Simulation summary

VNi$_{3}$Se$_{4}$ (vanadium nickel selenide) (space group P$\bar{4}$3m) by HSE06 (remark: doubtful: the run may have ended in a false, metastable or unconverged electronic or spin state; without LO-TO splitting) => top optical phonon 370 cm⁻¹
KPt$_{2}$As$_{2}$ (potassium platinum arsenide) (space group I4/mmm) by PBEsol => energy of formation -0.38 eV per atom
wurtzite CdS (space group P6$_{3}$mc), [11$\bar{2}$0] axis strained uniaxially by +1% by RS-DDH => calculated band gap 2.26 eV [experiment: unstrained CdS (wurtzite, P63mc): band gap 2.5 eV]
intermetallic Li$_{5}$Ag (space group P$\bar{6}$2m) by HISS+SOC => lowest optical phonon at the zone centre (negative if imaginary) 109.6 cm⁻¹
intermetallic NbW$_{2}$Mo$_{9}$ (space group Immm), (010) biaxial strain, ε = +0.75% by r2SCAN => lowest optical phonon at the zone centre (negative if imaginary) 137.3 cm⁻¹
Mg2Cd3SSe4 (space group R3m), +0.75% biaxial strain in the (0001) plane by r²SCAN0 => calculated band gap 2.98 eV
TeSe$_{2}$ (space group C2/m), [001] axis strained uniaxially by +2% by optB88-vdW (remark: without LO-TO splitting) => top optical phonon 172 cm⁻¹
H$_{4}$MgCdO$_{4}$ (space group P1) by optB86b-vdW => volume 8.9 Å³ per atom
In$_{3}$GaSbAs$_{3}$ (space group Amm2), (100) biaxial strain, ε = +3.6% by r2SCAN => lowest optical phonon at the zone centre (negative if imaginary) 46.54 cm⁻¹
intermetallic Au$_{6}$InSn (space group Fm$\bar{3}$m) by r2SCAN => density of states within about 0.2 eV of the Fermi level 0.310 states/eV per atom
PdAu2AgIn (space group P3m1) by r2SCAN => energy of formation -0.16 eV per atom
SiSe2 (space group Ibam), on the lattice of SiS2 by rev-vdW-DF2 (remark: doubtful: two programs disagree under rev-vdW-DF2) => calculated smallest direct gap 1.597 eV
Li$_{2}$Nb$_{2}$Se$_{3}$Te (space group P3m1) by PBEsol => elastic constant C13 36.21 GPa, elastic constant C33 99.48 GPa, elastic constant C44 41.36 GPa, Poisson's ratio (Hill average) 0.221, longitudinal speed of sound in a polycrystal 4.543 km/s, transverse speed of sound in a polycrystal 2.719 km/s
Lu2BiSbO6 (space group R3), -0.5% biaxial strain in the (0001) plane by HSE06 => calculated smallest direct gap 4.137 eV
NiSi$_{2}$ (nickel silicide) (space group Fm$\bar{3}$m) by PBEsol => density of states within about 0.4 eV of the Fermi level 0.276 states/eV per atom
intermetallic WVIr$_{2}$ (space group P4/mmm) by optB88-vdW => volume 14.5 Å³ per atom
Fr$_{2}$K$_{2}$OCl$_{2}$ (space group I4/mmm) by LDA => hole mass (harmonic mean over directions) 1.614 m_e
Cs$_{3}$RbTl$_{2}$In$_{2}$Te$_{4}$ (space group Pm) by r2SCAN => calculated band gap 1.42 eV
intermetallic ZrTaNb (space group P3m1) by HSE06 => calculated band gap 0.00 eV
intermetallic AgAl$_{3}$ (space group Cmcm) by r2SCAN => volume 16.4 Å³ per atom
Cd$_{4}$SnS$_{4}$Te (space group R3m) by r2SCAN => energy of formation -0.59 eV per atom
BiSbGeO$_{5}$ (space group Cm), [001] axis strained uniaxially by +0.8% by r2SCAN => volume 14.6 Å³ per atom
Hf$_{2}$ZrS$_{4}$Te$_{2}$ (space group P3m1) by r²SCAN+rVV10 => lowest optical phonon at the zone centre (negative if imaginary) 18.27 cm⁻¹
intermetallic MgZrCo$_{4}$ (space group F$\bar{4}$3m) by MACE-MPA-0 (machine-learned potential) => bulk modulus 143 GPa
NbMoN (niobium molybdenum nitride) (space group P4/nmm) by r²SCAN+rVV10 => volume 12.3 Å³ per atom
In$_{5}$Al$_{3}$P$_{5}$As$_{3}$ (space group P3m1) by PBEsol => lowest optical phonon at the zone centre (negative if imaginary) 25.93 cm⁻¹, mean lattice thermal conductivity at 300 K 16.82 W/(m K), lattice thermal conductivity across the c axis at 300 K 19.96 W/(m K), lattice thermal conductivity along the c axis at 300 K 10.55 W/(m K), mean lattice thermal conductivity at 300 K with a single isotope of each element 16.86 W/(m K)
BeGeN$_{2}$ (space group I$\bar{4}$2d) by r2SCAN => mean electron mass 0.37 electron masses
intermetallic Sc$_{3}$Co$_{2}$Ga (space group P4/mmm), [001] axis strained uniaxially by -3.6% by PET-OMat-S (machine-learned potential) => volume 16.3 Å³ per atom
Cu$_{2}$Ga$_{2}$STe$_{3}$ (space group C2) by HSE06 => volume 25.2 Å³ per atom
Rb$_{4}$NaH$_{5}$ (rubidium sodium hydride) (space group R$\bar{3}$m) by BLYP => calculated smallest direct gap 3.092 eV
PbSe$_{2}$ (lead selenide) (space group I4/mcm) by GFN1-xTB (tight binding) => volume 23.3 Å³ per atom
Ge$_{2}$C (space group I$\bar{4}$m2) by PBEsol => energy of formation 0.53 eV per atom